## BeCdSi2As4 (I-4, tetragonal)
r2SCAN results
ion-clamped dielectric constant (r²SCAN): 10.68

## Ga2Si2O7 (P2_1/c, monoclinic)
r2SCAN results
ion-clamped dielectric constant (r²SCAN): 3.04

## SrPr2Si2S8 (Cc, monoclinic)
r2SCAN results
ion-clamped dielectric constant (r²SCAN): 4.97

## Cu3TaTe4 (P-43m)
r2SCAN results
ion-clamped dielectric constant (r²SCAN): 8.85